Computed values

[r2SCAN+rVV10] wurtz-kesterite Li2ZnGeSe4, substitutional nickel on the lithium site (site 1 of 2), site fraction 1/8: substitution energy = 2.54 eV
[r2SCAN+D3(BJ)-ATM] Sc2PdAg in P4/mmm, (110) surface, 9.4 Å film: surface formation energy = 1.42 J/m²
[DFT (PBEsol)] Mg2Cd3SSe4 in Cm, neutral selenium monovacancy (site 2 of 4), 30-atom supercell, elemental reference states: formation energy E_f = 2.60 eV
[DFT (PBEsol)] NaBa2O6At in Fm-3m: isotropic aggregate VP = 4.665 km/s, vt (polycrystal) = 2.685 km/s, Debye temperature ΘD from the average sound velocity = 359.0 K
[r2SCAN meta-GGA] ZrMoSeTe3 in P3m1, neutral molybdenum on the zirconium site, 24-atom host supercell: DOS within ~0.4 eV of EF = 0.401 states/eV per atom
[HSE06 hybrid DFT] Sr6RhPt in P-31c, substitutional aluminum on the platinum site, site fraction 1/4: substitution energy = 2.49 eV
[DFT (PBEsol)] Co2Cu4AgAl in Pmm2: net spin moment = 0.21 μB/atom
[HSE12s] La2CuIn7 in P4mm: DOS within ~0.4 eV of EF = 0.323 states/eV per atom
[r2SCAN meta-GGA] trigonal LiNbO3, substitutional silicon on the lithium site, dopant: Si, 12.5%: computed widest gap in the density of states around EF = 3.276 eV, computed gap between the highest occupied and lowest unoccupied levels = 0.066 eV; vs lab value: undoped LiNbO3 (R3c): band gap = 4.0 eV (approximate value)
[vdW-DF3-opt2] HfTaSe in P4/nmm: DOS within ~0.2 eV of EF = 0.618 states/eV per atom
[SCAN] Ta2NbVO10 in Amm2, neutral V interstitial, 28-atom cell, from the pure elements (remark: doubtful: it includes the strain energy of another functional's geometry): formation energy E_f = -2.30 eV
[GW (G0W0 from PBEsol)] K2SnSeTe in P2_1/m: computed energy gap = 1.63 eV